DFT results

At the DFT-r2SCAN level, the (10-14) surface of rhombohedral Ta₂Cr₂C₃ (R-3m, #166) shows a surface energy of 2.15 J/m².